Calculated properties

| Formula | System | Functional | Result |
|---|---|---|---|
| gas-phase reaction GaF3(thf) → GaF3 + THF | thf: tetrahydrofuran | PBE0-D3(BJ) | R(Ga-O_LG) in the reactant, LG = leaving group 1.978 angstrom; total bond order to the leaving ligand (Wiberg-Mayer analysis) 0.39; relaxed force constant of the bond that breaks 135 N/m; Bader charge of the leaving ligand in the reactant 0.12 e; ΔE_elec for dissociation into unrelaxed fragments 169 kJ/mol |
| gas-phase reaction Ga(dmap)3 → Ga(dmap)2 + dmap | dmap: 1-dimethylamino-2-propoxo | PBE0-D3(BJ) | R(Ga-O_LG) in the reactant, LG = leaving group 1.813 angstrom; R(Ga-N_LG) in the reactant, LG = leaving group 3.732 angstrom; total bond order to the leaving ligand (Wiberg-Mayer analysis) 0.71; relaxed force constant of the bond that breaks 291 N/m; Bader charge of the leaving ligand in the reactant -0.70 e; ΔE_elec for dissociation into unrelaxed fragments 423 kJ/mol |
| the gas-phase reaction Ga(dmamp)3 → Ga(dmamp)2 + dmamp | dmamp: 1-dimethylamino-2-methyl-2-propoxo | PBE0-D3(BJ) | R(Ga-O_LG) in the reactant, LG = leaving group 1.821 angstrom; R(Ga-N_LG) in the reactant, LG = leaving group 4.373 angstrom; total bond order to the leaving ligand (Wiberg-Mayer analysis) 0.71; relaxed force constant of the bond that breaks 276 N/m; Bader charge of the leaving ligand in the reactant -0.70 e; ΔE_elec for dissociation into unrelaxed fragments 413 kJ/mol |
| the gas-phase reaction GaMe2(hfac) → GaMe2 + hfac | hfac: hexafluoroacetylacetonato | PBE0-D3(BJ) | R(Ga-O_LG) in the reactant, LG = leaving group 1.995 angstrom; total bond order to the leaving ligand (Wiberg-Mayer analysis) 0.87; Bader charge of the leaving ligand in the reactant -0.75 e; ΔE_elec for dissociation into unrelaxed fragments 523 kJ/mol |
| the gas-phase reaction Ga(thd) → Ga + thd | thd: 2,2,6,6-tetramethyl-3,5-heptanedionato | PBE0-D3(BJ) | R(Ga-O_LG) in the reactant, LG = leaving group 2.022 angstrom; total bond order to the leaving ligand (Wiberg-Mayer analysis) 1.02; Bader charge of the leaving ligand in the reactant -0.74 e; ΔE_elec for dissociation into unrelaxed fragments 480 kJ/mol |
| gas-phase reaction GaH2(OH) → GaH2 + OH | - | PBE0-D3(BJ) | R(Ga-O_LG) in the reactant, LG = leaving group 1.781 angstrom; total bond order to the leaving ligand (Wiberg-Mayer analysis) 0.92; relaxed force constant of the bond that breaks 371 N/m; Bader charge of the leaving ligand in the reactant -0.65 e; ΔE_elec for dissociation into unrelaxed fragments 455 kJ/mol |
| gas-phase reaction Ga(dmae) → Ga + dmae | dmae: 2-dimethylaminoethoxo | PBE0-D3(BJ) | R(Ga-O_LG) in the reactant, LG = leaving group 1.858 angstrom; R(Ga-N_LG) in the reactant, LG = leaving group 2.426 angstrom; total bond order to the leaving ligand (Wiberg-Mayer analysis) 1.14; Bader charge of the leaving ligand in the reactant -0.65 e; ΔE_elec for dissociation into unrelaxed fragments 450 kJ/mol |
| gas-phase reaction Ga(NMe2)(OiPr)2 → Ga(NMe2)(OiPr) + OiPr | - | PBE0-D3(BJ) | R(Ga-O_LG) in the reactant, LG = leaving group 1.778 angstrom; total bond order to the leaving ligand (Wiberg-Mayer analysis) 0.81; relaxed force constant of the bond that breaks 353 N/m; Bader charge of the leaving ligand in the reactant -0.64 e; ΔE_elec for dissociation into unrelaxed fragments 376 kJ/mol |
| gas-phase reaction Ga(hfac) → Ga + hfac | hfac: hexafluoroacetylacetonato | PBE0-D3(BJ) | R(Ga-O_LG) in the reactant, LG = leaving group 2.090 angstrom; total bond order to the leaving ligand (Wiberg-Mayer analysis) 0.90; Bader charge of the leaving ligand in the reactant -0.78 e; ΔE_elec for dissociation into unrelaxed fragments 483 kJ/mol |
| gas-phase reaction GaCl2(OH) → GaCl2 + OH | - | PBE0-D3(BJ) | R(Ga-O_LG) in the reactant, LG = leaving group 1.756 angstrom; total bond order to the leaving ligand (Wiberg-Mayer analysis) 0.89; relaxed force constant of the bond that breaks 410 N/m; Bader charge of the leaving ligand in the reactant -0.60 e; ΔE_elec for dissociation into unrelaxed fragments 412 kJ/mol |